First-principles data

Calculations on a primary knock-on silicon atom in SiO$_2$ (silicon(IV) oxide) (low-quartz structure, supercell of 180 atoms at 0 K, struck atom bound to 4 O and launched with 39.1 eV along [0.5 0.5 -1 -0.51], 36° from the vector to a bonded atom, O at forward distance 3.4 Å and lateral offset 0.7 Å, one simulation) with HSE06 on r2SCAN geometries (remark: not checked against measurements) yield an excess potential energy ΔE$_{pot}$ over the pristine lattice at the trajectory's highest-energy snapshot of 31.16 eV.
Calculations on a recoiling Si atom in Si (Fd-3m) (bonded to 4 Si, 144-atom cell at 0 K, kicked along [0.29 0 -1], 44° from pointing at a bonded neighbour, on a line that passes 1.4 Å from the Si atom 4.3 Å ahead, one trajectory after a recoil of 24.8 eV) with r2SCAN molecular dynamics yield a potential energy relative to the perfect crystal at 36.24 fs of 11.88 eV, a potential energy relative to the perfect crystal at 55.14 fs of 14.09 eV and a potential energy relative to the perfect crystal at 82.2 fs of 18.74 eV.
Calculations on a primary knock-on magnesium atom in MgO (magnesium monoxide) (Fm$\bar{3}$m) (E$_{recoil}$ = 39.1 eV, single run, T = 0 K, N = 184 atoms, CN = 6 (O), PKA direction [-0.03 0.87 1], 41° off the PKA→O bond vector, impact parameter b = 0.2 Å to Mg 3.0 Å ahead) with r2SCAN molecular dynamics yield a potential energy relative to the perfect crystal at 3.19 fs of 2.19 eV, a potential energy relative to the perfect crystal at 4.48 fs of 4.45 eV, a potential energy relative to the perfect crystal at 7.13 fs of 10.30 eV, a potential energy relative to the perfect crystal at 10.03 fs of 15.52 eV, a potential energy relative to the perfect crystal at 15.4 fs of 18.46 eV and a potential energy relative to the perfect crystal at 22.81 fs of 17.55 eV.
With r2SCAN molecular dynamics, we obtain for a primary knock-on silicon atom in Si$_3$N$_4$ (trisilicon tetranitride) (β-Si$_3$N$_4$ structure, supercell of 182 atoms at 0 K, struck atom bound to 4 N and launched with 39.1 eV at approx. 3° to [11$\bar{2}$0], 25° from the vector to a bonded atom, N at forward distance 1.6 Å and lateral offset 0.7 Å, one simulation) a potential energy relative to the perfect crystal at 3.43 fs of 7.68 eV, a potential energy relative to the perfect crystal at 4.84 fs of 12.75 eV, a potential energy relative to the perfect crystal at 7.18 fs of 11.91 eV, a potential energy relative to the perfect crystal at 11.37 fs of 15.48 eV, a potential energy relative to the perfect crystal at 16.87 fs of 21.64 eV and a potential energy relative to the perfect crystal at 24.65 fs of 26.66 eV.
Calculations on a primary knock-on carbon atom in C (carbon) (Fd$\bar{3}$m) (single 39.1 eV recoil along [-1 -0.52 -0.09] in a 184-atom cell at 0 K, 4-fold C coordination, launched 43° from the vector to a bonded neighbour, initial line of flight passing 0.8 Å from the C atom 2.4 Å ahead) with PBEsol on r2SCAN geometries (remark: not checked against measurements) yield an excess potential energy ΔE$_{pot}$ over the pristine lattice at the trajectory's highest-energy snapshot of 31.84 eV.
With r2SCAN molecular dynamics, we obtain for a primary knock-on carbon atom in SiC (carborundum) (F$\bar{4}$3m) (PKA bonded to 4 Si, 184-atom supercell, T = 0 K, recoil about 3° off [$\bar{1}$$\bar{1}$$\bar{1}$] and 3° from the direction to a bonded neighbor, impact parameter 0.1 Å with the Si atom 1.9 Å ahead, single trajectory at a PKA energy of 46.9 eV) a potential energy relative to the perfect crystal at 24.18 fs of 23.95 eV, a potential energy relative to the perfect crystal at 36.8 fs of 32.56 eV, a potential energy relative to the perfect crystal at 54.84 fs of 37.23 eV, a potential energy relative to the perfect crystal at 81.18 fs of 32.79 eV, a potential energy relative to the perfect crystal at 120.77 fs of 29.86 eV and a potential energy relative to the perfect crystal at 182.19 fs of 26.38 eV.
Calculations on a primary knock-on germanium atom in ordered Si$_{0.5}$Ge$_{0.5}$ (F$\bar{4}$3m) (single 17.2 eV recoil along [0.32 -0.48 1] in a 144-atom cell at 0 K, 4-fold Si coordination, launched 26° from the vector to a bonded neighbour, initial line of flight passing 1.1 Å from the Si atom 2.2 Å ahead) with RPBE on r2SCAN geometries (remark: not checked against measurements) yield an excess potential energy ΔE$_{pot}$ over the pristine lattice at the trajectory's highest-energy snapshot of 13.14 eV.
With r²SCAN, we obtain for a primary knock-on arsenic atom in GaAs (gallium monoarsenide) (F$\bar{4}$3m) (single 22.6 eV recoil along [-0.2 -1 -0.57] in a 144-atom cell at 0 K, 4-fold Ga coordination, launched 29° from the vector to a bonded neighbour, initial line of flight passing 1.2 Å from the Ga atom 2.1 Å ahead) (remark: not checked against measurements) an excess potential energy ΔE$_{pot}$ over the pristine lattice at the trajectory's highest-energy snapshot of 18.44 eV.
Calculations on a primary knock-on oxygen atom in HfO$_2$ (hafnium(IV) oxide) (monoclinic baddeleyite structure, axes a < b < c, β = 99°, bonded to 4 Hf, 192-atom cell at 0 K, kicked along [-1 0.34 0.28], 20° from pointing at a bonded neighbour, on a line that passes 0.7 Å from the Hf atom 2.0 Å ahead, one trajectory after a recoil of 29.7 eV) with RPBE on r2SCAN geometries (remark: not checked against measurements; the pseudopotentials are a few % off in the closest collision) yield an excess potential energy ΔE$_{pot}$ over the pristine lattice at the trajectory's highest-energy snapshot of 21.63 eV.